compound & space group & case & theory & remark & equilibrium activation energy of diffusion by Ir vacancies, from its most stable site (Ir-rich) [eV] & equilibrium activation energy of diffusion by Ir vacancies, from its most stable site (O-rich) [eV] \\
\hline
IrO2 & P4_2/mnm, #136 & Pt impurity, rich limits set by the pure elements or spontaneous vacancies, ignoring other compounds & DFT (r2SCAN) & this method missed its lab check; this route is in doubt & 8.70 & 5.84 \\